Computed values

Crystal & Case & Method & Remark & Initial-state In 1s core-level shift (CLS) from the mean In binding energy in the defect-free film [eV] & In 1s binding energy shift in the initial-state approximation, relative to the same atom without the defect [eV] \\
\hline
non-crystalline InGaZnO4 formed by cooling at 3 kelvin per picosecond & In atom (bonded to 5 O; 2.46 Å from the defect) at an O vacancy holding one H (charge -1; as H on metal; the missing O was bonded to 1 In and 2 Ga; nearest metals Ga at 1.6 Å, In at 1.6 Å, Ga at 2.2 Å, In at 3.1 Å and Ga at 3.6 Å) & r2SCAN & not checked against measurements; a learned potential made the glass; metals trap two of the electrons, and in HSE06 such forms are almost never as stable as charge +1; without the cell's charged background, about 0.2 eV higher per unit of positive charge; with the core hole its sign may differ & -0.14 & -0.17 \\